DFT results

Calculations on the point defect Cd_Te[0] (next to 4 Cd and 2 Sn) in cadmium tin telluride CdSn4Te5 (I4/mmm) (50-atom cell, from the pure elements) with MACE-MPA-0 (machine-learned potential) yield an energy of formation of 1.1 eV.
Calculations on the point defect Xe_i[0] in strontium palladium germanide SrPdGe3 (I4mm) (25-atom cell, from the pure elements) with PBEsol yield an energy of formation of 7.1 eV.
With HSE06, we obtain for the point defect Ba_i[0] in Ba-Sr-Pt compound Ba8SrPt4 (P-1) (26-atom cell, from the pure elements) (remark: doubtful: it includes the strain energy of another functional's geometry) an energy of formation of 1.0 eV.
Calculations on a neutral Fe-on-Ca antisite in Ca6FeN5 (P63/mcm) (24-atom cell, from the pure elements) with PBEsol yield an energy of formation of 2.5 eV.
With r²SCAN+D3(BJ), we obtain for the point defect O_i[0] in α-UH2O4 (56-atom cell, from the pure elements) an energy of formation of 1.4 eV.
With r2SCAN, we obtain for a neutral Hf interstitial in HfTe (P-6m2) (36-atom cell, Te-rich) an energy of formation of 7.1 eV.
Calculations on the point defect V_Sn[0] in Ag-Sn-Bi compound AgSnBi (R-3m) (24-atom cell, from the pure elements) with r²SCAN+SOC (remark: doubtful: it includes the strain energy of another functional's geometry) yield an energy of formation of 0.9 eV.
Calculations on the point defect Al_Co[0] in Ru-Co-Ni-Al compound RuCoNi2Al4 (P4/mmm) (32-atom cell, from the pure elements) with r²SCAN+rVV10 (remark: doubtful: it includes the strain energy of another functional's geometry) yield an energy of formation of 1.8 eV.
With PET-OMat-S (machine-learned potential), we obtain for the point defect V_Rb[0] in rubidium metaarsenite (Pbcm) (32-atom cell, from the pure elements) an energy of formation of 3.0 eV.
With MACE-MPA-0 (machine-learned potential), we obtain for a neutral Pt-on-Y antisite in SrYPt2P2 (P-3m1) (24-atom cell, from the pure elements) an energy of formation of 4.5 eV.
With PET-MAD-S 1.6 (machine-learned potential), we obtain for the point defect H_i[0] in Ti-Ta-Al compound Ti2TaAl9 (Fmmm) (36-atom cell, from the pure elements) an energy of formation of 0.4 eV.
Calculations on the point defect Mg_i[0] in AgMg2GeTe4 (I-42m) (32-atom cell, from the pure elements) with PBEsol yield an energy of formation of -1.3 eV.
Calculations on a neutral Mg-on-Ag antisite in BaMg2Ag4 (I4/mmm) (28-atom cell, from the pure elements) with PBEsol yield an energy of formation of 0.2 eV.
With r²SCAN+D3(BJ)-ATM+SOC, we obtain for the point defect Al_Sb[0] in AlZr4C2Sb (P-6m2) (32-atom cell, from the pure elements) (remark: doubtful: it includes the strain energy of another functional's geometry) an energy of formation of 0.3 eV.
Calculations on a neutral Ca-on-Mn antisite in SrCaMnO4 (I4mm) (28-atom cell, from the pure elements) with r²SCAN+rVV10 yield an energy of formation of 4.3 eV.
Calculations on the point defect V_Sr[0] in strontium titanium ruthenium oxide Sr2TiRuO6 (Fm-3m) (40-atom cell, from the pure elements) with SevenNet-0 (machine-learned potential) yield an energy of formation of 5.3 eV.